Calculated properties

crystal	symmetry	system	theory	remark	result
YInN2	P21/m, monoclinic	(010)-plane biaxial strain: +1.5%	DFT (PBEsol)	-	E_strained − E_unstrained 5.780 meV atom⁻¹; average of the two in-plane principal stresses (tension taken as positive) 4.547 GPa
2H-SnS2	P-3m1, trigonal	+1.5% shear deformation between [11-20] and [0001]	DFT-LDA	doubtful: it includes the strain energy of another functional's geometry	E_strained − E_unstrained 0.119 meV atom⁻¹
Zr2TaTiSi4	Pm, monoclinic	uniaxially strained by +3% along [100]	PET-OMat-S (machine-learned potential)	-	E_strained − E_unstrained 10.94 meV atom⁻¹; uniaxial stress (tension positive) 6.867 GPa
InGa3N3Sb	P3m1, trigonal	+2% biaxial (0001) strain at constant perpendicular cell length	GFN1-xTB (tight binding)	-	E_strained − E_unstrained 8.775 meV atom⁻¹; average of the two in-plane principal stresses (tension taken as positive) 4.207 GPa
SrBaRu2O6	Fm-3m, cubic	(001)-plane biaxial strain: -4.5%	SevenNet-0 (machine-learned potential)	-	E_strained − E_unstrained 35.24 meV atom⁻¹; average of the two in-plane principal stresses (tension taken as positive) -11.01 GPa
BaSrTi2O6	Fm-3m, cubic	(001)-plane biaxial strain: +4.5%	rigid-ion Morse (force field)	-	E_strained − E_unstrained 31.70 meV atom⁻¹; average of the two in-plane principal stresses (tension taken as positive) 8.495 GPa
PtNi3	C2/m, monoclinic	uniaxially strained by -0.5% along [001]	PET-OMat-S (machine-learned potential)	-	E_strained − E_unstrained 0.232 meV atom⁻¹; uniaxial stress (tension positive) -1.190 GPa
Mg2GeSiO6	R3, rhombohedral	(0001)-plane biaxial strain: -2%	rigid-ion Morse (force field)	-	E_strained − E_unstrained 12.29 meV atom⁻¹; average of the two in-plane principal stresses (tension taken as positive) -10.60 GPa
Sr4SSe3	R-3m	+1% uniaxial strain along [11-20], other dimensions held	PET-OMat-S (machine-learned potential)	-	E_strained − E_unstrained 0.733 meV atom⁻¹; uniaxial stress (tension positive) 0.752 GPa
c-BN	-	+2% biaxial (001) strain at constant perpendicular cell length	PBE+D4	-	E_strained − E_unstrained 13.41 meV atom⁻¹; average of the two in-plane principal stresses (tension taken as positive) 18.04 GPa
CaAuAs	P63/mmc, hexagonal	+2% biaxial (10-10) strain at constant perpendicular cell length	DFT (PBEsol)	-	E_strained − E_unstrained 7.568 meV atom⁻¹; average of the two in-plane principal stresses (tension taken as positive) 2.720 GPa
GeSi5N8	I-4, tetragonal	(110)-plane biaxial strain: +1%	r2SCAN meta-GGA	-	E_strained − E_unstrained 3.256 meV atom⁻¹; average of the two in-plane principal stresses (tension taken as positive) 5.586 GPa
Li8PbO6	R-3	+2.25% shear strain between [1-100] and [0001]	DFT (PBEsol)	-	E_strained − E_unstrained 0.866 meV atom⁻¹; shear stress 1.335 GPa
Ta2Nb2AsP3	Pmm2, orthorhombic	uniaxially strained by -2.4% along [100]	PET-OMat-S (machine-learned potential)	-	E_strained − E_unstrained 6.748 meV atom⁻¹; uniaxial stress (tension positive) -5.430 GPa
FePtPdNi	Pmmm, orthorhombic	+3% biaxial (001) strain at constant perpendicular cell length	MACE-MPA-0 (machine-learned potential)	-	E_strained − E_unstrained 28.55 meV atom⁻¹; average of the two in-plane principal stresses (tension taken as positive) 10.48 GPa
MnFe2	P-3m1, trigonal	(0001)-plane biaxial strain: -2%	DFT (PBEsol)	doubtful	E_strained − E_unstrained 14.44 meV atom⁻¹